| crystal | space group | theory | remark | energy of mixing ΔE_mix (reference states: FeCoPt6 and FeCoNi6, both in space group Fm-3m) [meV atom⁻¹] |
|---|---|---|---|---|
| FeCoNi3Pt3 | C2/m | MACE-MPA-0 (machine-learned potential) | doubtful: the cell and its end members may not have kept one structure | -31.13 |